With GLLB-SC, we obtain for defect chalcopyrite CdAl2Te4 a calculated min. direct gap of 2.848 eV.

Calculations on RbYBiH [R3m, #160] with PBEsol yield an average volume per atom of 36 Å³/atom.

Calculations on Hg2Cd4S3Se3 [P3m1] (at 2 GPa) with MACE-MPA-0 (machine-learned potential) yield an average volume per atom of 27 Å³/atom.

Calculations on Sc2NbSbO8 [Cmmm] (on the lattice of Sc2BiSbO8) with r2SCAN yield a calculated band gap of 1.8 eV.

Calculations on C26H26Br2N2O3 [P-1] with HSE06+D3(BJ) (remark: doubtful: the cell isn't fully relaxed) yield an average volume per atom of 11 Å³/atom.

With Stillinger-Weber (force field), we obtain for Hg2Zn3S5 [R3m, #160] (ε_[1-100] = -1%, uniaxial) an elastic strain energy of 0.595 meV/atom and a σ (uniaxial, tension positive) of -0.854 GPa.

Calculations on AgAuZnGeTe4 [I-4, #82] with r2SCAN yield a formation energy per atom of -0.2 eV/atom.

With HSE06, we obtain for Pb2Cd2S3Te [Amm2] a calculated band gap of 1.6 eV.

With r2SCAN, we obtain for TiTaIrNi5 [Pmm2, #25] (-0.5% (010) biaxial strain) (remark: doubtful: the average over energy may be far from the value at the Fermi level itself, and can even change the other way) an electronic density of states near the Fermi level (within about 0.2 eV) of 0.305 states/eV per atom.

With MACE-MPA-0+D3(BJ) (machine-learned potential), we obtain for GdInCl6 [C2/c] an average volume per atom of 29 Å³/atom.

Calculations on BS [Fmm2] with HSE06 yield a spectral reflectance at 589 nm of 17.89 %, a refractive index at 589 nm of 2.466, an extinction coefficient k at 589 nm of 0.000, a refractive index at 193 nm of 4.024 and an extinction coefficient k at 193 nm of 0.584.

With HISS, we obtain for Sc4TiCd5 [P4/mmm] (+1% biaxial strain in the (110) plane) an electronic density of states near the Fermi level (within about 0.2 eV) of 0.472 states/eV per atom, a DOS spin polarization near E_F of -6.11 % and a largest single-site spin moment (m_max) of 1.253 Bohr magnetons.